r2SCAN + Landauer transport gives B at the Σ9 (114)[1-10] symmetric tilt boundary in body-centred cubic Mo (at interstitial sites, 1.19 atoms nm⁻² of solute) (remark: this method missed its lab check on pure metals' clean boundaries) a solute-induced increase in specific grain boundary resistance of -0.017 fΩ m², a specific resistance (resistance × area) of 0.874 fΩ m², a mean electron reflection probability of 51.8 % and a conductance per area from the Landauer formula of 0.5926 ×10¹⁵ S/m².